First-principles data

r²SCAN gives In2GaBi3 (Imm2) a calculated band gap of 0.0 eV.